First-principles data

When a slab model of the tetragonal ZrO2 (100) surface (P42/nmc, free-standing, 8 cation layers) (orientation given for a 3.6 × 3.6 × 5.2 Å bulk cell, each surface carrying 3 adsorbed HF per 37 Å²) is calculated with r²SCAN+rVV10 (remark: not checked against measurements; it may have no barrier to the lower form; sensitive to the arrangement of H; only metastable), the average Bader charge per cation in cation layer 7 from the higher-E_vac surface is 2.70 e and the average Bader charge per cation in cation layer 8 from the higher-E_vac surface is 2.72 e.
We ran r²SCAN+rVV10 on a free-standing (101) film of 8 cation layers cut from polar orthorhombic (Pca21) HfO2 (polar axis c, at +1.5% biaxial strain, with 1 × (OH⁻ added on the positive face and H⁺ added on the negative face) per 37 Å² cell) (remark: not checked against measurements) and found that its mean QTAIM charge of the cations in cation plane 7 from the surface at the positive end of the polarization is 2.66 e and its mean QTAIM charge of the cations in cation plane 8 from the surface at the positive end of the polarization is 2.60 e.